Computed values

optB88-vdW//rev-vdW-DF2 run on reaction Ru(CH2CHCH2)2(cod)* → Ru(CH2CHCH2)(cod)* + CH2CHCH2* on Ru(0001) precovered with 1.9 CH2CHCH2 per nm², 1.59 nm² cell, cod: 1,5-cyclooctadiene (remark: the same calculation in rev-vdW-DF2 missed its lab check on clean surfaces' barriers; the path may rise further; a lower path may have been missed; any barrier to entering the layer is left out; only an estimate, as no saddle converged) finished: energy of the activated complex relative to the reactant in the gas phase = -0.83 eV
r2SCAN+rVV10//rev-vdW-DF2 run on reaction Ir(C2H4)2(Cp)* → Ir(C2H4)(Cp)* + C2H4* on Ir(211) precovered with 7.7 CO per nm², cell cross-section 1.82 nm^2 (remark: the same calculation in rev-vdW-DF2 missed its lab check on clean surfaces' barriers; any barrier to entering the layer is left out) finished: energy of the activated complex relative to the reactant in the gas phase = -2.25 eV
RPBE//rev-vdW-DF2 run on reaction MoCp(CO)2(NO)* → Mo(cyclo[CCHCHCHCH])(CO)2(NO)* + H* on Mo(110) precovered with 4.6 NH per nm², cell cross-section 1.75 nm^2 (remark: the barrier may be far too high, as the path may not begin at the reactant's lowest pose) finished: energy of the activated complex relative to the reactant in the gas phase = -1.40 eV, ΔEa,app (covered − clean), with gas-phase reference states = -0.20 eV
optB88-vdW//rev-vdW-DF2 run on (CH3)2NNH2* → CH3N(CH2)NH2* + H* on Rh(111) with 2.5 Me-amd per nm², 1.57 nm² cell, Me-amd: N,N'-dimethylacetamidinate (remark: the same calculation in rev-vdW-DF2 missed its lab check on clean surfaces' barriers; any barrier to entering the layer is left out) finished: energy of the activated complex relative to the reactant in the gas phase = -0.38 eV
rev-vdW-DF2 run on surface reaction HCl(a) → Cl(a) + H(a) over Si-terminated TaSi2(10-12) precovered by Cl at 5.2 per nm², cell cross-section 1.53 nm^2 (remark: this method missed its lab check on clean surfaces' barriers; any barrier to entering the layer is left out) finished: energy of the activated complex relative to the reactant in the gas phase = -0.03 eV
rev-vdW-DF2 run on AlI3* → AlI2* + I* on Ti-precovered, Al-terminated Al3Ti(110) (17.9 Ti/nm²), cell cross-section 1.4 nm^2 (remark: this method missed its lab check on clean surfaces' barriers; the surface itself rearranges; the program warned about an electronic state; the saddle is mainly another motion than the bond's breaking; further bonds break past the saddle) finished: energy of the activated complex relative to the reactant in the gas phase = -4.28 eV
optB88-vdW//rev-vdW-DF2 run on reaction TiCpCl3* → Ti(cyclo[CCHCHCHCH])Cl3* + H* on Si-terminated C54-TiSi2(111) precovered with 17.6 Ti per nm², cell cross-section 1.36 nm^2 (remark: the same calculation in rev-vdW-DF2 missed its lab check on clean surfaces' barriers; only an estimate, as no saddle converged; further bonds break past the saddle) finished: energy of the activated complex relative to the reactant in the gas phase = -4.08 eV
RPBE//rev-vdW-DF2 run on reaction SiH2Cl2* → SiH2Cl* + Cl* on Si-terminated PtSi(011) (axes b < a < c) precovered with 6.3 Cl per nm², cell cross-section 1.58 nm^2 (remark: the barrier may be too high, as the path starts above the reactants' lowest state; the surface itself rearranges; the layer rearranges into a higher form than its reference, and a lower one may exist) finished: energy of the activated complex relative to the reactant in the gas phase = 3.51 eV
rev-vdW-DF2 run on the reaction AlCl3* → AlCl2* + Cl* on Al-terminated θ-CuAl2(001) precovered with 2.2 acac per nm², 1.83 nm² cell, acac: acetylacetonate (remark: this method missed its lab check on clean surfaces' barriers; the saddle has no imaginary mode on a rigid slab; the surface itself rearranges; counts from the reactant's rearranged layer; the top may be too high, as its layer is in a higher form than the reactant's) finished: energy of the activated complex relative to the reactant in the gas phase = -1.39 eV
r2SCAN+rVV10//rev-vdW-DF2 run on SiH4(ads) → SiH3(ads) + H(ads) on MoSi2(112) (tetragonal, Si termination, Br precoverage 6.5 nm⁻²), cell cross-section 1.24 nm^2 (remark: the same calculation in rev-vdW-DF2 missed its lab check on clean surfaces' barriers; the layer has a lower arrangement that the search missed; the surface itself rearranges; the layer rearranges into a higher form than its reference, and a lower one may exist) finished: energy of the activated complex relative to the reactant in the gas phase = 0.26 eV, ΔEa,app (covered − clean), with gas-phase reference states = 0.10 eV
RPBE//rev-vdW-DF2 run on reaction Si3H8* → SiH3SiHSiH3* + H* on Si-terminated MnP-type RhSi(011) (axes b < a < c) precovered with 8.8 Cl per nm², cell cross-section 1.58 nm^2 (remark: the barrier may be far too high, as the path may not begin at the reactant's lowest pose; the layer rearranges into a higher form than its reference, and a lower one may exist; the barrier may be too low, as DFT didn't follow the whole path) finished: energy of the activated complex relative to the reactant in the gas phase = 2.09 eV
optB88-vdW//rev-vdW-DF2 run on the reaction AlH3(N(CH3)3)* → AlH3* + N(CH3)3* on Al/Rh-terminated RhAl(110) precovered with 5.9 Cl per nm², 1.01 nm² cell (remark: the same calculation in rev-vdW-DF2 missed its lab check on clean surfaces' barriers; the barrier may be too high, as the path starts above the reactants' lowest state; only an estimate, as no saddle converged) finished: energy of the activated complex relative to the reactant in the gas phase = -1.68 eV, ΔEa,app (covered − clean), with gas-phase reference states = 0.46 eV
rev-vdW-DF2 run on reaction C2H2* → 2 CH* on Ru/Si-terminated CsCl-type RuSi(110) precovered with 14.4 Si per nm², cell cross-section 0.97 nm^2 (remark: this method missed its lab check on clean surfaces' barriers; the barrier may be too high, as the path starts above the reactants' lowest state; the surface itself rearranges) finished: energy of the activated complex relative to the reactant in the gas phase = -0.55 eV, ΔEa,app (covered − clean), with gas-phase reference states = 0.13 eV